Task: estimate the DFT (r2SCAN) result for ZrNbSi (Pnma).
Answer: bulk modulus B 160 GPa

Q: What does DFT (r2SCAN) give for tetragonal CaS₃ (calcium trisulfide) (P-42₁m)?
A: The mean atomic volume is 20.5 Å3/atom.

Task: estimate the r2SCAN+DMFT at 600 K with a fixed double counting, paramagnetic result for monoclinic MnCuTe₄ (P2₁/c) (double counting: fixed, kelvin: 600).
Answer: Eg (DMFT, paramagnetic) 0.0 eV, largest persistent on-site moment along one axis in the paramagnetic DMFT solution 3.86 μB and largest equal-time local moment ⟨m_z²⟩^(1/2) from dynamical mean-field theory (DMFT) 3.99 μB

Q: What does DFT-PBEsol give for Chevrel-phase Mo₃Te₄?
A: The net magnetization is 0.00 μ_B/atom.

Task: estimate the r2SCAN+D4 result for the (10-14) surface plane of rhombohedral BiSe₂ (bismuth diselenide) (R-3m).
Answer: surface energy γ 0.18 J/m^2

Task: estimate the DFT (r2SCAN) result for Pr15BiI16O80 (C2).
Answer: formation energy from the elements -1.50 eV atom⁻¹

Q: What does r2SCANh give for triclinic MoZn₈Ag₁₆Si₇O₃₂ (P1)?
A: The mass per unit volume is 5.96 g/cm^3 and the formation energy ΔEcp relative to the most competing phases is 61 meV/atom.

Q: What does r2SCAN+U give for the (10-11) surface plane of hexagonal LiNiBO₃ (lithium nickel borate) (P-6) (remark: may be polar)?
A: The surface energy γ is 0.98 J/m^2.

Task: estimate the DFT (r2SCAN) result for VCrGeC (P-3m1) (no spin).
Answer: mean atomic volume 11.4 Å3/atom

Task: estimate the DFT (r2SCAN) result for La3CoZn (C2/m).
Answer: computed energy band gap 0.00 eV

Task: estimate the r2SCAN+rVV10 result for the (103) surface of AgCu2AsSe4 (I-42m).
Answer: surface energy γ 0.50 J/m^2

Task: estimate the r2SCAN+rVV10 result for the (10-1) triclinic Ga₅Hg₄CsSe₁₂ surface (P1).
Answer: surface energy γ 0.42 J/m^2

Q: What does HSE06, as a correction to r2SCAN give for the (100) surface of CuGaO2 (Pna21)?
A: The EA (HSE06) is 4.60 eV and the HSE06 ionisation potential (IP) for the lowest-energy facet is 6.16 eV.

Q: What does DFT (r2SCAN) give for orthorhombic Co₅Sc₆ (Immm)?
A: The root-mean-square band velocity at EF is 3.02 10⁵ m/s, the Drude plasma frequency for E ∥ a is 2.45 eV, the plasma energy along the b direction is 2.84 eV and the plasma frequency for light polarized along c is 1.67 eV.

Q: What does DFT (r2SCAN) give for tetragonal Cd₂AgTlSe₄ (I-42m)?
A: The mean atomic volume is 29.0 Å3/atom.

Q: What does DFT (r2SCAN) give for orthorhombic Ga₃Pd₄Sm₂ (Cmce)?
A: The bulk modulus B is 115 GPa.